Calculated properties

formula & space group & functional & formation enthalpy [eV/atom] \\
\hline
In2PAs & R3m & DFT (PBE) & -0.24 \\
SrZr3O6 & No. 155 & DFT (PBEsol) & -3.05 \\